Simulation summary

a 5-layer stack of MoS2 in AbA CaC AbA CaC AcA stacking (stacking written from the bottom layer up, anion sites capitalized) was studied in r2SCAN+rVV10, where its interlayer spacing between layers 1 and 2 from the bottom (nearest atomic planes) equals 3.101 Å, its interlayer spacing between layers 2 and 3 from the bottom (nearest atomic planes) equals 3.092 Å, its interlayer spacing between layers 3 and 4 from the bottom (nearest atomic planes) equals 3.092 Å and its interlayer spacing between layers 4 and 5 from the bottom (nearest atomic planes) equals 3.119 Å. Within rev-vdW-DF2, AbA-BcB-AbA-stacked 3-layer WS2 (stacking written from the bottom layer up, anion sites capitalized) (remark: not checked against measurements) is found to have an interlayer spacing between layers 1 and 2 from the bottom (nearest atomic planes) of 3.051 Å and an interlayer spacing between layers 2 and 3 from the bottom (nearest atomic planes) of 3.051 Å. Within rev-vdW-DF2, a 4-layer WSe2 nanosheet with AbA–BcB–AbA–BcB interlayer registry (stacking written from the bottom layer up, anion sites capitalized) (remark: not checked against measurements) is found to have an interlayer spacing between layers 1 and 2 from the bottom (nearest atomic planes) of 3.182 Å, an interlayer spacing between layers 2 and 3 from the bottom (nearest atomic planes) of 3.183 Å and an interlayer spacing between layers 3 and 4 from the bottom (nearest atomic planes) of 3.184 Å. Within LDA, a 4-layer stack of H-MoTe2 in AbA BcB CbC AcA stacking (sites lettered from the bottom, anions in capitals) (remark: not checked against measurements) is found to have an interlayer spacing between layers 1 and 2 from the bottom (nearest atomic planes) of 3.335 Å, an interlayer spacing between layers 2 and 3 from the bottom (nearest atomic planes) of 3.289 Å and an interlayer spacing between layers 3 and 4 from the bottom (nearest atomic planes) of 3.335 Å.